Simulation summary

Within HSE06 hybrid DFT, RbLiGeF6 in P312, trigonal (+1.2% shear strain between [0001] and [1-100]) is found to have a calculated band gap of 8.71 eV. Sr2Ca3Bi2O2 in P-4m2, tetragonal was studied in HSE06 hybrid DFT, where its calculated density equals 5.254 g/cc, its ⟨dNN⟩ equals 2.610 Å, its lattice parameter a equals 4.933 Å, its cell length c equals 9.683 Å, its mean Sr–neighbor distance (2 nearest neighbors) equals 2.506 Å and its mean Ca–neighbor distance (2 nearest neighbors) equals 2.411 Å.